With N12, we obtain for As3Ga3InN [No. 6] (uniaxially strained by +3.6% along [001]) a strain energy Es of 9.546 meV per atom and a stress along the uniaxial loading direction (positive for tension) of 4.199 GPa.

With PET-OMat-S (machine-learned potential), we obtain for B2F10Li3Na [No. 12] (+1% biaxial strain in (001), no Poisson relaxation) a strain energy Es of 0.729 meV per atom and an average of the two in-plane principal stresses (tension taken as positive) of 0.984 GPa.

Calculations on Br4CsGeRb [No. 107] (+1% biaxial strain parallel to (110)) with r²SCAN yield a strain energy Es of 0.698 meV per atom and an average of the two in-plane principal stresses (tension taken as positive) of 0.291 GPa.

With MACE-MPA-0 (machine-learned potential), we obtain for AuCuIn4Sc6 [No. 139] (-3% biaxial strain parallel to (001)) a strain energy Es of 7.100 meV per atom and an average of the two in-plane principal stresses (tension taken as positive) of -1.922 GPa.

With PBEsol, we obtain for anatase-type NOTa (-1.5% biaxial strain parallel to (001)) a strain energy Es of 6.825 meV per atom and an average of the two in-plane principal stresses (tension taken as positive) of -5.288 GPa.

Calculations on As3Ga2In4Sb3 [No. 156] (uniaxially strained by -0.5% along [1-100]) with PET-OMat-S (machine-learned potential) yield a strain energy Es of 0.112 meV per atom and a stress along the uniaxial loading direction (positive for tension) of -0.246 GPa.

With r²SCAN+D3(BJ), we obtain for Bi2ScAlO6 [R3] (+1.5% biaxial strain in the (0001) plane) a strain energy Es of 5.685 meV per atom and an average of the two in-plane principal stresses (tension taken as positive) of 4.855 GPa.

With rev-vdW-DF2, we obtain for SSn [No. 156] (+1.5% biaxial strain in (0001), no Poisson relaxation) (remark: doubtful: it relaxed to a cell whose proportions differ from the given one's by over 8%) a strain energy Es of 2.466 meV per atom and an average of the two in-plane principal stresses (tension taken as positive) of 1.020 GPa.